Simulation summary

| crystal | symmetry | case | functional | result |
|---|---|---|---|---|
| Cs2KRhCl6 | Fm-3m | - | PET-OMat-S (machine-learned potential) | lowest ω_opt(Γ) (< 0 if imaginary) 12.66 cm⁻¹ |
| Cu3TaS3Te | No. 160 | [0001], [1-100] shear strain component = +2.25% | GGA-PBEsol | lowest ω_opt(Γ) (< 0 if imaginary) 79.46 cm⁻¹ |
| Cs2KNaOI2 | No. 71 | (001) biaxial strain, ε = -1.2% | r²SCAN | lowest ω_opt(Γ) (< 0 if imaginary) 24.48 cm⁻¹; average electronic part of the relative permittivity 3.009; isotropically averaged refractive index n(λ → ∞) 1.735 |
| Sc2FeCuCo4C2 | No. 139 | P = 8 GPa | SevenNet-l3i5 (machine-learned potential) | lowest ω_opt(Γ) (< 0 if imaginary) -159.1 cm⁻¹ |